Simulation summary

Calculations on the (100) surface of Pd8CuIn2 [C2/m] (6.7 Å film) with DFT-HSE06 (remark: doubtful: it includes the strain energy of another functional's geometry) yield a surface energy γ of 1.42 J/m2.

Calculations on Li2RaSiS4 [I-42m] with PET-MAD-S 1.6 (machine-learned potential) yield a V/N of 23.4 Å³ per atom.

Calculations on the (11-20) facet of Cr2GaC [R-3m] (film 7.1 angstroms in thickness) with DFT-PBEsol yield a surface energy γ of 2.59 J/m2.

With r2SCAN+D3(BJ)-ATM, we obtain for neutral V(Lu) in LuF3 [Pm-3m] (Lu-rich case, periodic cell with 32 atoms) (remark: doubtful: it includes the strain energy of another functional's geometry) a formation energy E_f of 20.80 eV.

With HISS, we obtain for the (10-10) facet of MgHf2Pt4Zn [R-3m] (film 5.2 angstroms in thickness) (remark: doubtful) a DOS near EF (about ±0.2 eV) of 0.339 states/eV per atom.

Calculations on the (0 0 1) facet of BaCaSn [Pnma] (film 19.1 angstroms in thickness) with PBEsol+D3(BJ) yield an ionization energy of 1.50 eV.

Calculations on the (11-20) facet of Ga4AlPSb4 [R3m] (film 8.5 angstroms in thickness) with OFR2 yield an electron affinity χ of 3.91 eV.

Calculations on the (1 0 1) facet of Mg4GaSn [P4/mmm] (film 7.6 angstroms in thickness) with HISS (remark: doubtful: it includes the strain energy of another functional's geometry) yield a surface energy γ of 0.60 J/m2.

Calculations on a (001) surface slab of Mo (thickness ≈ 8 Å, Fe substituted for the outermost Mo) with DFT-HSE06 yield a computed Eg of 0.00 eV.

With r2SCAN+SOC, we obtain for the (1 1 0) facet of AuZn2Ga [P4/mmm] (film 4.9 angstroms in thickness) a DOS near EF (about ±0.2 eV) of 0.294 states/eV per atom.

Calculations on the (0 1 0) facet of Zn5S2SeTe2 [Cm] (film 4.0 angstroms in thickness) with DFT-HSE06 yield an electron affinity χ of 2.80 eV.

Calculations on Sc5Si3 [P63/mcm] with r2SCAN+rVV10+SOC yield a DOS near EF (about ±0.4 eV) of 0.604 states/eV per atom.

With DFT-HSE06, we obtain for a vanadium atom occupying a Mo lattice site in CaMo2O4 [Imma] (1/8 substitution) an a of 6.783 Å, a unit-cell edge length c of 7.358 Å, a ⟨dNN⟩ (dopant site, 6-fold coordination) of 2.049 Å and a relative change in mean atomic volume of -0.597 %.

With PBEsol+D3(BJ), we obtain for Na(Ca) (site 2 of 2) in CaBiO3 [R3] (doped with 25% sodium) a total spin moment per cell of 0.912 μB and a largest local spin magnetic moment μ_spin of 0.147 μB.

With DFT-r2SCAN, we obtain for Pb(Mg) in MgO2 [Pa-3] (1/16 substitution) a substitutional energy of 5.39 eV.

With DFT-HSE06, we obtain for Ba3InSb2O9 [P-3m1] a ΔEf of -2.12 eV per atom.

With DFT-HSE06, we obtain for the (010) surface of Ca2PF [Pmmn] (4.2 Å film) an ionization energy of 2.73 eV.

Calculations on Na(Li) in LiCd2GaSe4 [I-4] (1/4 substitution) with DFT-HSE06 yield a computed maximum bandgap in the neighbourhood of the Fermi energy of 2.129 eV and a computed energy gap between occupied and unoccupied states of 2.129 eV.

With DFT (LDA), we obtain for a neutral C interstitial in ScAg3Al2 [P63/mmc] (36-atom cell) a DOS near EF (about ±0.4 eV) of 0.393 states/eV per atom.

With DFT (LDA), we obtain for SrAs3 [C2/m] a DOS near EF (about ±0.4 eV) of 0.163 states/eV per atom.

With DFT-PBEsol, we obtain for BaFeRhP2 [I-4m2] a C33 of 127.4 GPa, a C44 of 46.31 GPa, a ν_VRH of 0.251, a longitudinal sound speed in the polycrystalline material of 5.246 km s⁻¹, a polycrystalline transverse sound velocity of 3.025 km s⁻¹ and a Debye temperature from elastic constants of 379.5 K.

Calculations on Bi(Te) (site 2 of 3) in Cd5ZnSe3Te3 [P3m1] (1/9 substitution) with DFT-r2SCAN (remark: doubtful: the moment doesn't fit the electron count, so bands are partly filled on this k-mesh) yield a total spin moment per cell of 0.540 μB and a largest local spin magnetic moment μ_spin of 0.101 μB.

Calculations on the (1 1 0) facet of Sc2FePt [P4/mmm] (film 11.2 angstroms in thickness) with DFT-HSE06 yield a computed Eg of 0.00 eV.

Calculations on Zn substituting for Co (site 1 of 7) in Co7Pd4Ni3 [P3m1] (3.57% Zn) with DFT-r2SCAN yield an a of 2.596 Å, a unit-cell edge length c of 29.11 Å, a ⟨dNN⟩ (dopant site, 12-fold coordination) of 2.546 Å and a relative change in mean atomic volume of 0.501 %.